{"formula": "pristine Mo(110) after an uptake of 4.8 H atoms nm⁻²", "case": "recoil ejection of H from the surface, kick along the outward normal to the H atom, which has 3 H-Mo bonds to the surface and is outermost, 0.84 nm² cell at 0 K, one trajectory after a recoil of 3.246 eV", "xc": "r2SCAN molecular dynamics", "height of the H atom above its initial position at 2.22 fs [Å]": 0.54, "height of the H atom above its initial position at 4.79 fs [Å]": 1.07, "height of the H atom above its initial position at 7.56 fs [Å]": 1.50, "height of the H atom above its initial position at 12.47 fs [Å]": 2.02, "height of the H atom above its initial position at 19.79 fs [Å]": 2.54}